## NbW3Se2S2Te4 in Pm
optB88-vdW results
mixing energy relative to NbW3Se4Te4 and NbW3S4Te4 in the Pm structure: -0.481 meV atom⁻¹